Crystal & Symmetry & Method & Remark & Conduction-band effective mass [m_0] \\
\hline
CuAl3As2Se2 & P-4m2 & r2SCAN & doubtful & 0.44 \\
Ga$_6$NP$_5$ & Pmm2, No. 25 & r2SCAN+D3(BJ)-ATM & - & 0.15 \\